Simulation summary

formula; space group; case; method; remark; result
vacuum-separated Hf₀.₅Zr₀.₅O₂ (100) slab containing 6 cation planes and constructed from the non-centrosymmetric orthorhombic structure (space group Pca2_1); -; polar axis [001], Hf planes alternating with Zr planes, O → 2 F substitution at a coverage of 1 per 26 Å² on each surface; r2SCAN+rVV10; "the same calculation in HSE06 missed its lab check; the k-mesh can miss a band edge"; "IE from the bulk valence band edge (P⁺ face) 8.12 eV; bulk-based ionization potential (IP) of the negative polar face 8.32 eV"
gaseous In(C5Me5)Me; -; name: methyl(pentamethylcyclopentadienyl)indium; binary-encounter-Bethe (BEB) theory on Hartree-Fock orbitals with an ωB97M-V threshold; not checked against measurements; "Maxwell-averaged electron ionisation rate coefficient ⟨σv⟩ at Te = 2 eV 2.3e-15 m³/s; Maxwell-averaged electron ionisation rate coefficient ⟨σv⟩ at Te = 3 eV 1.1e-14 m³/s; Maxwell-averaged electron ionisation rate coefficient ⟨σv⟩ at Te = 5 eV 5.3e-14 m³/s; Maxwell-averaged electron ionisation rate coefficient ⟨σv⟩ at Te = 10 eV 2.4e-13 m³/s"
bare α-Al2O3(0001); -; ordered monolayer of the carboxylic acid C12H24O3 (R-COOH → RCOO* + H*, R = 11-hydroxyundecyl, H* on a surface anion), 3.41 molecules per nm², 2 per cell; rev-vdW-DF2; -; "total number of gauche linkages in the tails 0 per cell; average number of molecule–surface bonds 1.5 per molecule; average length of the bonds between the molecule's oxygen and surface aluminum 1.84 Å"
Si; Fd3̄m; constant hydrostatic P = 4 GPa, tension ∥ [111], other σij relaxed, σ and ε referenced to the state under P alone; r2SCAN; -; "enthalpy per atom at 15% tensile strain relative to zero strain 237.6 meV atom⁻¹; enthalpy per atom at 17.5% tensile strain relative to zero strain 309.2 meV atom⁻¹; enthalpy per atom at 20% tensile strain relative to zero strain 383.0 meV atom⁻¹; enthalpy per atom at 22.5% tensile strain relative to zero strain 457.0 meV atom⁻¹; enthalpy per atom at 25% tensile strain relative to zero strain 529.2 meV atom⁻¹"
Er-doped wurtzite AlN with Er on 41.7% of cation sites; -; zero stress, one Al₂₈Er₂₀N₄₈ SQS supercell, best unconstrained minimum-energy path found for switching 48 f.u.; LDA; not checked against measurements; transition-state energy for polarization switching, relative to the initial polar state 45.0 meV per formula unit
4H-SiC; P63mc; Cr on Si's site, 4H polytype, charge 0, spin 1, on the quasi-cubic site of Si, about C3v symmetry, nucleus: Si with 4 C at 1.88 to 1.90 Å, 3.12 Å from the atom with the most spin, mean of 3 alike; r2SCAN on HSE06 geometries; -; atomic spin population (Voronoi partitioning) 0.010 electrons
reaction Sc(CH3C(O)CHC(CH2)O)(acac)2* → Sc(acac)2* + CH3C(O)CHC(CH2)O* on Al/Sc-terminated Al3Sc(111); -; acac: acetylacetonate; harmonic transition-state theory on r2SCAN+rVV10//rev-vdW-DF2; the same calculation in rev-vdW-DF2 missed its lab check on barriers; "lg(k_fwd/s⁻¹) at 200 °C 5.2; lg(k_fwd/s⁻¹) at 300 °C 7.0; lg(k_fwd/s⁻¹) at 400 °C 8.2; log10 of the backward rate constant in site⁻¹ s⁻¹ at 300 °C and unit coverages 7.5"
bare Cu(100); -; ordered monolayer of the carboxylic acid C7H6O2 (R-COOH → RCOO* + ½ H2, R = phenyl), 4.51 molecules per nm², 2 per cell; BEEF-vdW on rev-vdW-DF2 geometries; not checked against measurements; "monolayer formation energy per molecule from the uncoated substrate and the vapor (negative values favorable) -0.93 eV; work function of the bare surface 4.73 eV"
elementary step NH(ads) + O(ads) → OH(ads) + N(ads) on Ir(211); -; -; harmonic transition-state theory on rev-vdW-DF2; this method missed its lab check on barriers; "200 °C forward rate constant per site at unit coverages, log10(k/s⁻¹) 1.7; 300 °C forward rate constant per site at unit coverages, log10(k/s⁻¹) 3.5; 400 °C forward rate constant per site at unit coverages, log10(k/s⁻¹) 4.8; log10 of the backward rate constant in site⁻¹ s⁻¹ at 300 °C and unit coverages 4.9"
dissociative ionization of gaseous MnI₃ into MnI₂ + I⁺ + 2 e⁻ by electron impact; -; -; CCSD(T)//ωB97X-D3(BJ); "not checked against measurements; includes a large, rough spin-orbit shift"; 0 K thermochemical threshold energy 10.92 eV
gaseous MeNO2; -; name: nitromethane; ωB97M-V//ωB97X-D3(BJ); not checked against measurements; negative-ion vertical detachment energy 1.05 eV
ZrO₂:Zn (6.25 cat%) in the monoclinic P21/c phase with compensating V_O on 3.12% of sites; -; no applied stress, one SQS realization with cell contents Zr₃₀Zn₂O₆₂; HSE06; -; "average clamped static dielectric constant 18.9; minimum principal static dielectric constant (clamped, constant strain) 16.2; ε2^S (static, ε1^S ≤ ε2^S ≤ ε3^S, principal values) 19.7; highest principal component of the static clamped-strain permittivity 20.8"